ordered Mg₀.₂₅Cd₀.₇₅Te₀.₅S₀.₂₅Se₀.₂₅ (Pm, monoclinic) by r2SCANh+SOC (remark: doubtful: it includes the strain energy of another functional's geometry) => energy of mixing from MgCd3S3Se and MgCd3Te3Se in the Pm structure 3.316 meV/atom